Task: estimate the rev-vdW-DF2 result for the band of the bend of SiH bonded to three Ru (mixed with the antisymmetric stretch of H bonded to Ru and Si; the lower in wavenumber of 2 such; 2 modes per cell) at the reacting site before the step SiH3* → SiH2* + H* (earlier: SiH4 dissociates at its bond to H) on bare Ru(0001) (1.0 nm² cell) (remark: such values missed their lab check in r2SCAN+rVV10; other bonds also changed, which the equation doesn't show).
Answer: mean harmonic wavenumber weighted by IR intensity 481 1/cm

Task: estimate the r2SCAN+rVV10 result for a loss peak (mostly the antisymmetric C-H stretch of CH3 bonded to N; the lower in wavenumber of 2 such) in the infrared difference spectrum (after less before, reacting groups only, field normal to the surface, 20 cm-1 line width) of the step N-Hf(NH2)(NMe2)2* + NH3 → N-Hf(NH2)2(NMe2)* + HNMe2 (earlier: Hf(NMe2)4 binds at N-H and loses NMe2 as HNMe2, then NH3 replaces the grafted group's NMe2 with NH2, releasing HNMe2) on β-Si3N4(0001) with 6.0 NH2 and 6.0 NH per nm² (1.5 nm² cell) (remark: such values missed their lab check in r2SCAN+rVV10; the product may have lower forms).
Answer: wave number (harmonic) 2926 1/cm